At the HSE06 level, BiZr(001) [P2₁3] (8.6 Å film) shows a density of states within about 0.4 eV of the Fermi level of 0.437 states/eV per atom.
At the PBEsol level, MgPd7Te2 [Fmmm] shows a density of states within about 0.4 eV of the Fermi level of 0.438 states/eV per atom.
At the PBEsol level, PdNi₃Ba₂P₈ [P-4m2] (remark: doubtful) shows a density of states within about 0.4 eV of the Fermi level of 0.342 states/eV per atom.
At the rev-vdW-DF2 level, a neutral missing cobalt atom (site 2 of 4) in Co₄Ir₂TaTi [Pmm2] (32-atom cell) shows a density of states within about 0.4 eV of the Fermi level of 1.116 states/eV per atom, a spin polarisation near the Fermi level of -3.63 %, a net spin moment of the cell of 1.255 μB and a largest spin moment on one atom of 0.128 μB.
At the OFR2 level, Al₂Ru₃Mo [Cmmm] shows a density of states within about 0.4 eV of the Fermi level of 0.376 states/eV per atom.
At the r2SCAN+rVV10 level, a neutral manganese antisite on the zirconium site in MnZr₃Sc₃Sb₂ [P-62m] (27-atom cell) shows a density of states within about 0.4 eV of the Fermi level of 0.746 states/eV per atom, a spin polarisation near the Fermi level of 25.83 %, a net spin moment of the cell of 8.693 μB and a largest spin moment on one atom of 4.076 μB.
According to OFR2, Bi₂FeZr₆ [P31m] has a density of states within about 0.4 eV of the Fermi level of 0.984 states/eV per atom.
According to BLYP, a neutral missing tungsten atom (site 1 of 2) in AlMo₃W₂N₆ [P3m1] (48-atom cell) has a density of states within about 0.4 eV of the Fermi level of 0.492 states/eV per atom.
At the PBEsol level, aluminum replacing molybdenum in a sheet of MoNbS₄ (under +4% of biaxial strain in its plane, 16.7% Al) shows a density of states within about 0.4 eV of the Fermi level of 0.463 states/eV per atom.
At the r2SCAN level, a neutral missing zinc atom (site 2 of 3) in Zn₉Ag₂Ca [C2/m] (36-atom cell) shows a density of states within about 0.4 eV of the Fermi level of 0.271 states/eV per atom.
According to mTASK, a neutral Zr-on-Al antisite (site 1 of 8) in Zr3NbAl12 [P4mm] (64-atom cell) has a density of states within about 0.4 eV of the Fermi level of 0.270 states/eV per atom.
At the rMS-RPBEl level, PtMg₂SrSi [I4mm] shows a density of states within about 0.4 eV of the Fermi level of 0.411 states/eV per atom.